First-principles data

Task: estimate the r2SCAN result for rhombohedral LiSn3 in R-3m, No. 166.
Answer: ρ 4.97 g/cm3, formation energy ΔEcp relative to the most competing phases 55 meV per atom and DOS at the Fermi level 0.06 per eV per atom

Task: estimate the r2SCAN result for Ag2TeO4 in Pbcn.
Answer: ρ 6.95 g/cm3, cohesive energy of the solid 3.43 eV atom⁻¹ and DOS at the Fermi level 0.018 per eV per atom

Task: estimate the r2SCAN result for monoclinic NiPt in Pm, No. 6.
Answer: ρ 15.88 g/cm3, formation energy ΔEcp relative to the most competing phases 42 meV per atom, cohesive energy of the solid 5.26 eV atom⁻¹ and DOS at the Fermi level 0.76 per eV per atom

Q: What does vdW-DF3-opt2 give for monoclinic Li2(NH3)Te in P21/c, No. 14?
A: The ρ is 2.72 g/cm3 and the formation energy ΔEcp relative to the most competing phases is 6 meV per atom.

Q: What does r2SCAN give for In3Ga4Al5As12 in I-4?
A: The ρ is 4.76 g/cm3, the formation energy ΔEcp relative to the most competing phases is 10 meV per atom and the cohesive energy of the solid is 3.46 eV atom⁻¹.

Q: What does r2SCAN+rVV10 give for monoclinic AgZnGaS3 in Cm, No. 8?
A: The ρ is 4.55 g/cm3, the formation energy ΔEcp relative to the most competing phases is 22 meV per atom and the cohesive energy of the solid is 3.55 eV atom⁻¹.

Task: estimate the r2SCAN result for Y3AgF10 in Fm-3m.
Answer: ρ 4.96 g/cm3, formation energy ΔEcp relative to the most competing phases 36 meV per atom and cohesive energy of the solid 5.69 eV atom⁻¹

Task: estimate the r2SCAN result for Ca3PdN in Pm-3m.
Answer: ρ 3.67 g/cm3, formation energy ΔEcp relative to the most competing phases 58 meV per atom, cohesive energy of the solid 3.78 eV atom⁻¹ and DOS at the Fermi level 0.47 per eV per atom

Task: estimate the r2SCAN result for Th2Co2In in P4/mbm.
Answer: ρ 11.15 g/cm3, formation energy ΔEcp relative to the most competing phases 42 meV per atom, cohesive energy of the solid 4.99 eV atom⁻¹ and DOS at the Fermi level 0.78 per eV per atom

Task: estimate the r2SCAN+rVV10 result for ScHf3P4 in Pm-3m.
Answer: ρ 8.20 g/cm3, cohesive energy of the solid 6.30 eV atom⁻¹ and DOS at the Fermi level 0.36 per eV per atom

Q: What does r2SCAN give for rhombohedral Ag3HgRu4O12 in R3, No. 146?
A: The ρ is 7.25 g/cm3, the formation energy ΔEcp relative to the most competing phases is 42 meV per atom, the cohesive energy of the solid is 4.20 eV atom⁻¹ and the DOS at the Fermi level is 0.34 per eV per atom.

Q: What does r2SCAN give for monoclinic Cs3Sc8S12 in P2/m, No. 10?
A: The ρ is 3.46 g/cm3, the cohesive energy of the solid is 5.09 eV atom⁻¹ and the DOS at the Fermi level is 0.296 per eV per atom.

Task: estimate the r2SCAN result for cubic MnRuIrSi in F-43m, No. 216.
Answer: ρ 11.97 g/cm3, formation energy ΔEcp relative to the most competing phases 10 meV per atom, cohesive energy of the solid 5.91 eV atom⁻¹ and DOS at the Fermi level 0.36 per eV per atom

Experimentally, BaSi2 (orthorhombic BaSi2 type, Pnma) has a density of 3.54 g/cm³.
Q: What does r2SCAN+rVV10 give for BaSi2 in Fd-3m?
A: The ρ is 3.71 g/cm3, the formation energy ΔEcp relative to the most competing phases is 422 meV per atom, the cohesive energy of the solid is 4.00 eV atom⁻¹ and the DOS at the Fermi level is 0.26 per eV per atom.

Q: What does r2SCAN give for triclinic Ca8Ti7TcO24 in P-1, No. 2?
A: The ρ is 4.21 g/cm3, the formation energy ΔEcp relative to the most competing phases is 1 meV per atom and the cohesive energy of the solid is 6.42 eV atom⁻¹.

Task: estimate the r2SCAN result for GaAl8N9 in P3m1.
Answer: ρ 3.61 g/cm3, formation energy ΔEcp relative to the most competing phases 3 meV per atom and cohesive energy of the solid 5.67 eV atom⁻¹

Task: estimate the r2SCAN result for orthorhombic SrFeO4 in Pnma, No. 62.
Answer: ρ 4.20 g/cm3 and cohesive energy of the solid 4.82 eV atom⁻¹

Q: What does HSE06 give for YVO3 in Pnma?
A: The ρ is 5.58 g/cm3.

Q: What does r2SCAN+rVV10 give for monoclinic TiSeS in P21/m, No. 11?
A: The ρ is 4.22 g/cm3, the formation energy ΔEcp relative to the most competing phases is 1 meV per atom, the cohesive energy of the solid is 4.97 eV atom⁻¹ and the DOS at the Fermi level is 0.08 per eV per atom.

Task: estimate the r2SCAN result for trigonal Cd4Ti5N4 in P-3m1, No. 164.
Answer: ρ 7.08 g/cm3, formation energy ΔEcp relative to the most competing phases 23 meV per atom, cohesive energy of the solid 4.85 eV atom⁻¹ and DOS at the Fermi level 0.48 per eV per atom

Task: estimate the r2SCAN result for TiWO4 in I41md.
Answer: ρ 7.50 g/cm3, formation energy ΔEcp relative to the most competing phases 89 meV per atom, cohesive energy of the solid 6.61 eV atom⁻¹ and DOS at the Fermi level 0.24 per eV per atom

Q: What does r2SCAN+U give for monoclinic NiV2O6 in C2/m, No. 12?
A: The ρ is 3.79 g/cm3 and the formation energy ΔEcp relative to the most competing phases is 15 meV per atom.

Q: What does r2SCAN give for hexagonal ZnMoN2 in P63mc, No. 186?
A: The ρ is 7.51 g/cm3, the formation energy ΔEcp relative to the most competing phases is 16 meV per atom and the cohesive energy of the solid is 4.58 eV atom⁻¹.

Q: What does r2SCAN give for orthorhombic CsRh4GeSiAs in Pmmm, No. 47?
A: The ρ is 7.23 g/cm3, the cohesive energy of the solid is 4.89 eV atom⁻¹ and the DOS at the Fermi level is 0.326 per eV per atom.